DFT results

[Cu(C₂H₄NO₂)(H₂O)] in water, distorted T-shaped, singlet, ligand bound by 1 amine N and 1 carboxyl O; ligand, in any protonation state: glycinate by B3LYP-D4/C-PCM with no outer waters => Cu-N(amino) bond length 1.974 Å, copper–carboxyl oxygen bond length 2.246 Å, Cu–O(H2O) bond length 1.963 Å